According to harmonic transition-state theory on optB88-vdW//rev-vdW-DF2, dissociation of adsorbed Al(C<sub>2</sub>H<sub>5</sub>)<sub>2</sub>Cl into Al(C<sub>2</sub>H<sub>5</sub>)<sub>2</sub>* and Cl* on Al-terminated RuAl(100) (remark: the same calculation in rev-vdW-DF2 missed its lab check on barriers; the saddle has no imaginary mode on a rigid slab) has a log10 k<sub>f</sub>(200 °C) in s⁻¹ of 7.9, a log10 k<sub>f</sub>(300 °C) in s⁻¹ of 8.8, a log10 k<sub>f</sub>(400 °C) in s⁻¹ of 9.5, a log10 of the reverse reaction rate per site in s⁻¹ at unit coverages and 300 °C of 12.3 and a reactive sticking coefficient at 300 °C (log10) of 0.0.
At the r²SCAN+rVV10 level, a vacuum-separated ZrO<sub>2</sub> (001) slab containing 8 cation layers and constructed from the monoclinic structure (space group P21/c) (27 Å² surface cell, 2 H<sub>2</sub>O added to each of the top and bottom faces) (remark: not checked against measurements) shows an average bond length d<sub>avg</sub> of surface O coordinated to 2 metal atoms of 2.05 angstrom, an average Bader charge of 2-fold coordinated surface O of -1.28 e, an average bond length d<sub>avg</sub> of surface O coordinated to 3 metal atoms of 2.11 angstrom, an average Bader charge of 3-fold coordinated surface O of -1.31 e, a ⟨d<sub>M</sub>–OH⟩ for surface μ_2-OH of 2.20 angstrom and an average Bader charge on surface OH groups coordinated to 2 metal atoms of -0.71 e.
According to scalar-relativistic ωB97M-V, an isolated neutral B–Cu atom pair (lowest potential curve found, separated-atom asymptote set to zero) (remark: not checked against measurements) has a potential energy of interaction with the atoms 1.4 Å apart of 0.742 eV, a potential energy of interaction with the atoms 1.5 Å apart of -0.671 eV and a potential energy of interaction with the atoms 1.6 Å apart of -1.539 eV.
At the PBEsol ΔSCF on r²SCAN geometries level, a vacancy of N in Si2N2O [Cmc21] (charge +1, atom: N with 3 Si at 1.70 to 1.75 Å, 2.7 Å from the defect) (remark: such values missed their lab check) shows a N 1s BE shift vs. pristine crystal of 0.82 eV.